Computed values

[a mean-field microkinetic model on rev-vdW-DF2 (worse than guessing on published processes)] thermal ALD of Ru on Ru(0001) from Ru(CH2CHCHCH2)(CO)3, then (CH3)2NNH2, doses: 10 Pa for 2 s then 100 Pa for 10 s, with 5 s purges (remark: this model missed its lab check; the precursor already loosens a ligand as it lands; the model has no sink for the precursor's carbon, so any that stays limits growth; self-limited growth, with solid C favoured): net number of Ru atoms deposited per unit area per cycle at 400 °C = 0.47 atoms/nm²
[a mean-field microkinetic model on RPBE//rev-vdW-DF2 (worse than guessing on published processes)] thermal ALD of RuSi on Ru/Si-terminated CsCl-type RuSi(110) from Ru(Me-amd)2(CO)2, then Si3H8, doses: 10 Pa for 2 s then 100 Pa for 10 s, with 5 s purges, Me-amd: N,N'-dimethylacetamidinate (remark: this model missed its lab check; growth from the precursor alone may be false; the model has no sink for the precursor's carbon, so any that stays limits growth; no growth of RuSi; that may be false, as this functional puts deposition too far uphill): net number of Ru atoms deposited per unit area per cycle at 100 °C = 0.00 atoms/nm², net number of Si atoms deposited per unit area per cycle at 100 °C = 0.00 atoms/nm², net number of Ru atoms deposited per unit area per cycle at 200 °C = 0.00 atoms/nm², net number of Si atoms deposited per unit area per cycle at 200 °C = 0.00 atoms/nm², net number of Ru atoms deposited per unit area per cycle at 300 °C = 0.00 atoms/nm², net number of Si atoms deposited per unit area per cycle at 300 °C = 0.00 atoms/nm²